DFT results

formula	space group	case	theory	remark	result
La2GeI2	#164	free-standing 2D crystal, 2 monolayers	rVV10	-	cleavage energy E_cl 0.27 J/m²
MgCd2Zn3Se6	#8	Au at the Cd position (Au_Cd) (site 2 of 2), substituted fraction x = 1/6	SOGGA11	doubtful: it includes the strain energy of another functional's geometry	substitutional energy 2.39 eV
ordered Sn0.125Ge0.25Si0.625	#25	neutral Ge-site vacancy (V_Ge) (site 2 of 2), supercell size: 32 atoms, reference: pure elements	LDA	doubtful: it includes the strain energy of another functional's geometry	E_f 2.85 eV
YTi2Ni9	#166	-	HISS	-	V/N 12.5 Å^3/atom
SrAg2Al5	Immm	Au substituting for Ag, 1 in 8	BEEF-vdW	-	near-Fermi-level density of states (DOS, window half-width ≈ 0.4 eV) 0.300 states/eV per atom
Ba6HfZr3O14	Amm2	-	PBEsol	-	formation energy -3.33 eV atom⁻¹
ordered MgPb2S2.5Se0.5	#25	-	LC-ωPBE	-	calculated widest gap in the density of states around E_F 5.171 eV; calculated energy of the lowest unoccupied state relative to the highest occupied state 5.171 eV
LaPd2Al4Si	#129	neutral Si-site vacancy (V_Si), calculated in a cell of 32 atoms	TASK	-	near-Fermi-level density of states (DOS, window half-width ≈ 0.4 eV) 0.324 states/eV per atom
Li4Sr4AsP3	Pm	-	B3LYP	doubtful: it includes the strain energy of another functional's geometry	ΔE_mix vs. Pnma LiSrAs and Pnma LiSrP 2.122 meV atom⁻¹
(001)-oriented Ti5Ru6Al surface	#71	12.9 Å slab	r2SCAN+SOC	-	near-Fermi-level density of states (DOS, window half-width ≈ 0.2 eV) 0.483 states/eV per atom
(010)-oriented ScZr7 surface	#71	9.8 Å slab	HSE06	-	calculated E_gap 0.00 eV
Rb2CuAuCl6	I4/mmm	-	PBEsol+DMFT	-	largest local d moment surviving at long times in the paramagnet 0.000 μB; highest instantaneous on-site magnetic moment of the d electrons 0.244 μB
barium diazide	#11	Ge at the N position (Ge_N) (site 5 of 6), substituted fraction x = 1/48	r2SCAN	-	total magnetization of the cell 1 μB; maximum local spin moment 0.568 μB
MgHgZnS3	Imm2	-	PBEsol	-	calculated E_gap 1.21 eV
trivanadium tetrasulfide	#176	-	HSE03	-	near-Fermi-level density of states (DOS, window half-width ≈ 0.4 eV) 0.310 states/eV per atom
MnCu2O5	C2/m	neutral Cu vacancy (4-fold site), 32-atom cell, from the pure elements	HSE06	doubtful: it includes the strain energy of another functional's geometry	E_f -1.52 eV
(11-20)-oriented V4GaGeC2 surface	#187	4.4 Å slab	HSE12	-	work function φ 3.83 eV
PbBi2Po4	#166	free-standing 2D crystal, 2 monolayers	r2SCAN+rVV10	-	VBM depth below vacuum 4.84 eV
Cs3RbSe12	P1	-	r2SCAN	-	V/N 35.7 Å^3/atom
(100)-oriented Zr2In surface	#12	11.5 Å slab	r2SCAN	-	surface energy per unit area 1.43 J/m²
(11-20)-oriented Hf4AuZnN2 surface	#187	4.8 Å slab	r2SCAN+SOC	doubtful: it includes the strain energy of another functional's geometry	surface energy per unit area 1.95 J/m²
vacancy-ordered double perovskite potassium hexachlorotitanate(IV)	#225	neutral interstitial Cu atom (Cu_i), calculated in a cell of 36 atoms	HSE06	doubtful: the result may have an error that comes from the set-up or the analysis	maximum local spin moment 0.302 μB
Sr2IrCu3Ga4	#115	neutral Cu-site vacancy (V_Cu) (4-fold site), calculated in a cell of 30 atoms	LDA	-	near-Fermi-level density of states (DOS, window half-width ≈ 0.4 eV) 0.500 states/eV per atom
ordered PtSe1.8Te0.2	#156	neutral Se-site vacancy (V_Se) (site 3 of 9), supercell size: 45 atoms, reference: pure elements	HSE06+D3(BJ)	doubtful: it includes the strain energy of another functional's geometry	E_f 2.09 eV